Simulation summary

With BEEF-vdW, we obtain for Ag3Cu3Ga2 (space group Pmmm) a DOS near EF (about ±0.2 eV) of 0.319 states/eV per atom.

Calculations on CrRePt6 (space group P4/mmm) with rMS-RPBEl yield a DOS near EF (about ±0.2 eV) of 0.854 states/eV per atom, a spin polarization P close to the Fermi level of 24.39 % and a maximum spin magnetic moment on a single atom of 3.393 Bohr magnetons.

Calculations on RbCd4P2As (space group R-3m) with HSE06 yield a computed E_gap of 0.5 eV.

With r²SCAN, we obtain for Ir6SnGe (space group P4/nbm) a volume of 15 Å³/atom.